DFT results

HSE03 gives the (100) surface of CaCu4Zn4 [I4/m] (8.2 Å film) a calculated E_gap of 0.00 eV. DFT (PBEsol) predicts that CaNi4Ga6 [P-6m2] has a calculated E_gap of 0.00 eV. DFT (PBEsol) predicts that Zn substituting for Al in Ga5AlAs5Sb [Pm] (1 in 4) has a substitutional energy of 0.68 eV. PBEsol+D3(BJ)-ATM gives HfTiIrAl8 [I4/mmm] a cell volume per atom of 15.9 Å³/atom. HSE06 hybrid DFT gives the neutral V_Ga defect in PtGaSi [F-43m] (pure-element reservoirs, 48-atom supercell) (remark: doubtful: it includes the strain energy of another functional's geometry) an energy of formation of 1.62 eV. r2SCAN meta-GGA gives Mg2Ti3AlS8 [R-3m] a DOS within ~0.4 eV of E_F of 0.400 states/eV per atom, a spin polarization around the Fermi energy of 95.23 % and a maximum atom-resolved spin moment of 0.841 μ_B. optB88-vdW predicts that the neutral Fe_Nb defect in barium iron niobate [P4/mmm] (pure-element reservoirs, 40-atom supercell) (remark: not the ground state; doubtful: it includes the strain energy of another functional's geometry) has an energy of formation of 5.62 eV. DFT (PBEsol) gives the neutral V_Ni defect in Ni6BSn2 [Fm-3m] (pure-element reservoirs, 36-atom supercell) an energy of formation of 0.96 eV. DFT (PBEsol) gives a (10-11) slab of MgZr2 [C2/m] (film thickness 5.5 Å) an E_vac − E_F of 3.61 eV. HSE06+D3 gives a 2D sheet of HfZr2TiS8 [P2] (1-layer) a cleavage energy E_cl of 0.25 J m⁻². HSE06 hybrid DFT predicts that the neutral V_As defect (site 1 of 2) in Ga6NP3As2 [P1] (supercell of 24 atoms) has a calculated widest gap in the density of states around E_F of 0.346 eV and a calculated energy of the lowest unoccupied state relative to the highest occupied state of 0.000 eV. DFT-LDA predicts that a (001) slab of CrAg8 [I4/mmm] (film thickness 8.1 Å) has a net magnetic moment μ of 0.51 μ_B/atom. r2SCAN meta-GGA predicts that a neutral Cl vacancy in a sheet of Ag2HfCl6 (36-atom cell, from the pure elements) has an energy of formation of 3.70 eV. BEEF-vdW predicts that a (100) slab of YRhBi2 [P4/nmm] (film thickness 11.3 Å) has an E_vac − E_F of 4.12 eV. r2SCAN meta-GGA gives a (100) slab of Sr2CuO2ClBr [I4mm] (film thickness 3.9 Å) (remark: doubtful) an E_vac − E_F of 5.06 eV. LAK predicts that Ta6OsRu [P4/mmm] has a DOS within ~0.4 eV of E_F of 0.458 states/eV per atom and an enthalpy of mixing ΔH_mix from the P4/mmm end members Ta3Ru and Ta3Os of -3.464 meV/atom.